DFT results

| formula | symmetry | system | functional | cell volume per atom [Å³/atom] |
|---|---|---|---|---|
| ordered PdNiGe$_{0.5}$Si$_{1.5}$ | Pm | -0.75% biaxial strain in the (010) plane | DFT-r2SCAN | 13.7 |